First-principles data

crystal & symmetry & method & formation energy [eV/atom] \\
\hline
Ni7IrZn4 & P-1 & r2SCAN & -0.1 \\
Rb$_2$PtBr$_4$ & #139 & r2SCAN+rVV10 & -1.3 \\